DFT results

Task: estimate the transition-state theory on rev-vdW-DF2//r²SCAN+rVV10 result for the reaction Ru(cymene)(chd·H)* + H2 → RuH(cymene)* + chd·H2 on methylated amorphous SiO2 (a model of SiOCH), with 2.8 Si-CH3 and 1.4 OH per nm², carrying the product of O-H* + Ru(cymene)(chd) → O-Ru(cymene)(chd·H)* (1.45 nm² cell, gas at 10 Pa) (remark: not checked against measurements; a higher saddle may lie on the way; a lower path may exist; one patch of a glass that a learned potential made; the slab may have a lower form).
Answer: log10 of the net rate per site in s⁻¹, ignoring competing reactions (150 °C) -4.3, log10 of the net rate per site in s⁻¹, ignoring competing reactions (250 °C) -2.7, log10 of the net rate per site in s⁻¹, ignoring competing reactions (350 °C) -1.7 and log10 of the net rate per site in s⁻¹, ignoring competing reactions (450 °C) -0.9